Calculated properties

Ba2 F6 Mg1 (I4/mmm), (001) in-plane biaxial strain of +1.5% by HSE06 -> computed direct band gap 9.070 eV
Al4 As1 Ga2 P5 (P3m1) by r2SCAN -> lowest optical phonon frequency at Γ (imaginary shown as negative) 53.71 cm-1, mean high-frequency relative permittivity 8.161, directionally averaged long-wavelength refractive index 2.857, optical anisotropy Δn (n_e − n_o) -0.007
As1 Ga1 In2 Sb2 (P3m1), (0001) in-plane biaxial strain of -1.5% by HSE06 -> computed electronic band gap 0.00 eV
Ag3 F7 Ti1 (R3m) by r2SCAN -> conduction-band effective mass 0.69 m_e
Hf2TiNbGe2 (P-4m2) by r2SCAN -> V/N 17.9 Å³/atom
Nb3 Ru2 Ta3 (I4mm) by r2SCAN+SOC -> electronic DOS in a window of about ±0.4 eV centered on the Fermi energy 0.573 states/eV per atom, ΔH_mix relative to Ta3Ru (P4/mmm) and Nb3Ru (P4/mmm) 12.13 meV atom⁻¹
Ag2 Cl3 Cs1 (Immm) by GAM -> computed direct band gap 2.597 eV
As1 Ge1 Te2 Ti2 (P-4m2), at the lattice parameters of Ti2SiAsTe2 by HSE06+D3(BJ) -> lowest optical phonon frequency at Γ (imaginary shown as negative) 85.53 cm-1
Rb3AgMg4Sb4 (I4mm) by revTPSS (remark: doubtful: it includes the strain energy of another functional's geometry) -> E_form -0.45 eV atom⁻¹
B1 Li2 O4 Sc1 (I-4) by r2SCAN -> crystal density 2.872 g/cc, average nearest-neighbor distance ⟨d_NN⟩ 1.684 Å, cell length a 4.420 Å, c lattice constant 7.912 Å, average distance from the Li site to its 4 nearest neighbors 2.004 Å
Cd1 O1 Sr1 Te1 (Cmc2_1) by r2SCAN -> conduction-band effective mass 0.22 m_e
I3 Rb1 V1 (P6_3/mmc), at the lattice parameters of CsVI3 by HSE06 -> net magnetic moment μ 0.60 μB per atom